[hybrid DFT (HSE06)] Ti7Co6 (R-3m), (10-11) surface, 12.5 Å film (remark: doubtful: it includes the strain energy of another functional's geometry): γ_surf = 2.6 J/m²
[hybrid DFT (HSE06)] NiTe2V2O10 (P-1, no. 2), neutral Vac_O (next to 1 Te and 2 V), 30-atom host supercell: calculated widest band gap in the vicinity of the Fermi level = 1.933 eV, calculated occupied-unoccupied gap = 1.933 eV, total spin moment m_s of the cell = 4 μ_B, highest spin moment of any atom = 1.707 μ_B
[HISS] CsAuS (Cmcm, no. 63), (010) slab, film 8.4 angstroms in thickness (remark: doubtful: differences from other cells or methods may come from unequal k-meshes, smearings or other settings): E_vac − E_CBM = 1.9 eV
[DFT-PBEsol] Y2Pt2In3 (C2/m), (110) surface, 11.9 Å film: E_vac − E_F = 3.5 eV
[DFT-PBEsol] SnGeSi2O8 (P-4, no. 81), neutral Sn_Si, 24 atoms per supercell, pure elements as reference: energy of formation = 4.8 eV
[hybrid DFT (HSE06)] ZnGa2SiAs4 (I-42m, no. 121), In_Ga, sublattice concentration 1/10 (remark: doubtful: it includes the strain energy of another functional's geometry): substitutional energy = 0.4 eV
[PET-OMat-S (machine-learned potential)] LaNi2Al3 (P6/mmm, no. 191), neutral V_La, 36 atoms per supercell, pure elements as reference: energy of formation = 4.3 eV
[DFT-PBEsol] Y6AuAg5 (P2/m, no. 10), (001) slab, film 7.6 angstroms in thickness: E_vac − E_F = 3.3 eV
[hybrid DFT (HSE06)] MgAg6Al (P4/mmm), Hg substituting for Al, 1 in 4: substitutional energy = 0.2 eV
[hybrid DFT (HSE06)] YHfSb (P4/nmm, no. 129) (remark: doubtful: it includes the strain energy of another functional's geometry): E_f = -0.9 eV per atom
[DFT (LDA)] GST-124 (R-3m, no. 166), (10-11) slab, film 11.0 angstroms in thickness: density of electronic states g(E) within roughly 0.2 eV on either side of the Fermi level = 0.271 states/eV per atom
[DFT (r2SCAN)] Cu2CoSiO5 (C2/m), neutral Si-on-Co antisite, 36-atom cell: calculated occupied-unoccupied gap = 0.016 eV
[PET-MAD-S 1.6 (machine-learned potential)] CaY2Au2ZnIn3 (Imm2, no. 44): bulk modulus B_0 = 68 GPa
[HSEsol+SOC] Ca6Si2NF (Fm-3m): threshold energy for strong absorption (10 per micrometer) = 1.290 eV, reflectance R at λ = 589 nm = 34.46 %, n(589 nm) = 3.431, k (589 nm) = 1.144, n(193 nm) = 1.009, k (193 nm) = 1.777
[DFT (r2SCAN)] Cu4In3AlSe8 (P1), Sn substituting for In (site 3 of 3), 1 in 6: unit cell dimension a = 5.756 angstrom, lattice parameter b = 7.063 angstrom, lattice parameter c = 10.83 angstrom, average distance from the impurity site to the 4 nearest atoms = 2.721 angstrom, lattice volume change on a per-atom basis = 0.975 %
[PET-MAD-S 1.6 (machine-learned potential)] K3ScH4F2 (P-1): E_f = -1.4 eV per atom
[DFT (r2SCAN)] Ba2PdSe (R-3m, no. 166): volume = 36 A^3/atom
[r2SCAN+rVV10] Cr4BiSe8 (R-3m, no. 166), neutral B_i, 26 atoms per supercell, pure elements as reference (remark: doubtful: it includes the strain energy of another functional's geometry): energy of formation = 1.6 eV
[SevenNet-l3i5 (machine-learned potential)] Cd8TeSe4S3 (Cm, no. 8): volume = 29 A^3/atom
[DFT-PBEsol] Y3AgGa12 (P4/mmm, no. 123), neutral V_Y (site 1 of 2), 32 atoms per supercell, pure elements as reference: energy of formation = 3.2 eV
[vdW-DF3-opt1] La2Ni2GeAs (P-6m2, no. 187): density of electronic states g(E) within roughly 0.4 eV on either side of the Fermi level = 0.711 states/eV per atom
[DFT (r2SCAN)] MgAg6Bi (P-6m2, no. 187), Cd_Ag (site 2 of 2), sublattice concentration 1/18: substitutional energy = -0.1 eV
[DFT (LDA)] MgCdZnTe3 (Imm2) (remark: doubtful: it includes the strain energy of another functional's geometry): E_f = -0.4 eV per atom
[DFT (r2SCAN)] TeSe2, Ga_Te in a sheet, sublattice concentration 1/16: substitutional energy = -1.0 eV